Calculated properties

1. bare Ir(111), C atom (bonded to 3 F and C; C-F 1.34 to 1.35 Å, C-C 1.53 Å) of intact adsorbed hexafluoroacetylacetone (enol), coverage 0.98 per nm²: r2SCAN on r2SCAN+rVV10 geometries Bader atomic charge q(C) in the electronic ground state 1.85 e, final-state partial charge on C from Bader analysis, including the charge of the core hole 0.86 e, increase in the adsorbate's Bader electron population with the core hole (an overestimate of the charge transfer) 0.65
2. TaN(100) (cubic, clean, distorted), C atom (bonded to H and 2 C, and to Ta of the surface; C-C 1.44 to 1.52 Å, C-surface Ta 2.37 Å; one of 4 alike) of intact adsorbed aniline, adsorbed at a surface density of 0.65 × 10¹⁴ per cm²: r2SCAN on r2SCAN+rVV10 geometries (remark: the thin slab distorts; the surface is metastable, as it has a lower form) Bader atomic charge q(C) in the electronic ground state -0.16 e, final-state partial charge on C from Bader analysis, including the charge of the core hole -1.16 e, increase in the adsorbate's Bader electron population with the core hole (an overestimate of the charge transfer) 0.68, range of initial-state C 1s core-level shifts among like atoms (max − min) 0.25 eV
3. Cl/Si(100)-(2×1) (1 ML, one Cl per dimer atom), C atom (in C6H10; bonded to 2 C, and to Cl of the surface) of reacted 3-hexyne (turned into C6H10Cl (with Cl from the slab, on Si)), adsorbed at a surface density of 0.85 × 10¹⁴ per cm²: r2SCAN on r2SCAN+rVV10 geometries (remark: other products may be lower) Bader atomic charge q(C) in the electronic ground state -0.17 e, final-state partial charge on C from Bader analysis, including the charge of the core hole -0.96 e, increase in the adsorbate's Bader electron population with the core hole (an overestimate of the charge transfer) 0.73
4. hydroxyl-covered monoclinic HfO$_{2}$(001) with a bridging OH density of 7.6 × 10¹⁴ cm⁻², C atom (in C2H3O2; bonded to 3 H and C) of reacted acetic acid (split into C2H3O2 (on Hf) and H (on O)), adsorbed at a surface density of 0.95 × 10¹⁴ per cm²: r2SCAN on r2SCAN+rVV10 geometries (remark: other products may be lower) Bader atomic charge q(C) in the electronic ground state 0.00 e, final-state partial charge on C from Bader analysis, including the charge of the core hole -1.11 e, increase in the adsorbate's Bader electron population with the core hole (an overestimate of the charge transfer) 0.12